We ran r²SCAN on Nb2Mo4Zn3C3 [C2/c] and found that its electronic density of states at the Fermi level N(EF) is 0.46 per eV per atom.

We ran r2SCAN+U on Fe(BF4)F [C2/c] and found that its slope of Eg versus pressure is 37.0 meV/GPa, its calculated hydrostatic deformation potential of the gap (dE_g/dlnV) is -0.71 eV, its calculated aV (lowest direct gap) is -0.70 eV, its d ln M/d ln V is 0.00 and its inverse volume compressibility is 19.2 GPa.

When UCTe [P4/nmm] is calculated with r²SCAN, the DOS at EF with SOC is 0.06 per eV per atom.

When Y4AsPSe2 [P2/m] is calculated with r²SCAN, the unscreened plasma frequency is 4.40 eV, the rms Fermi velocity ⟨v_F²⟩^(1/2) is 7.20 ×10⁵ m/s, the bulk resistivity × electron mean free path is 19.1 ×10⁻¹⁶ Ω m², the plasma frequency along the direction where it is lowest is 3.90 eV, the maximum plasma energy ħω_p is 4.66 eV and the product of bulk resistivity and mean free path (ρ0λ) along the optimal axis is 17.2 ×10⁻¹⁶ Ω m².

We ran r2SCAN+rVV10 on Cs2LiPa2Se6 [C2/m] and found that its Se 4p-band center vs. VBM (occupied states) is -2.83 eV.

When HfZrAuC [R3m] is calculated with r²SCAN, the E_f is -0.75 eV atom⁻¹.

We ran r²SCAN on Rb2CdPuO6 [Fm-3m] and found that its cell volume per atom is 15.4 Å3/atom.

We ran HSE06 on CrV2O6 [C2/m] and found that its calculated band gap in one spin channel is 4.46 eV.